Calculated properties

Crystal; Space group; Case; Theory; Remark; Result
Pd6Ge2S; P-62m; (10-10) face, 6.0 Å thick film; HSE06; -; work function 4.75 eV
Mg2Al2S3Te2; P-3m1; -; rev-vdW-DF2; -; hole mass (harmonic mean over directions) 0.357 m_e
ScRhPtSn; I-4m2; -; r2SCAN; -; "lattice constant a 4.217 Å; lattice constant c 7.587 Å; density 11.37 g/cm³; mean distance to the nearest neighbour 2.836 Å; shortest distance between two atoms 2.836 Å"
Au3Ag3Ga; P6_3/m; (10-11) face, 7.6 Å thick film; PBEsol; -; density of states within about 0.2 eV of the Fermi level 0.416 states/eV per atom
NbRh; P4/mmm; Co at the Nb position (Co_Nb), substituted fraction x = 1/16; r2SCAN; doubtful; substitution energy 0.29 eV
Si5C7; Pmm2; neutral Si vacancy (site 2 of 5), 48-atom cell, Si-rich; r2SCAN+D3(BJ); -; formation energy -0.85 eV
MgRhGa; P31m; -; r2SCAN+rVV10; -; density of states within about 0.4 eV of the Fermi level 0.379 states/eV per atom
Cu2SiSeTe2; Cmc2_1; -; HSE06; -; theoretical smallest direct gap 1.362 eV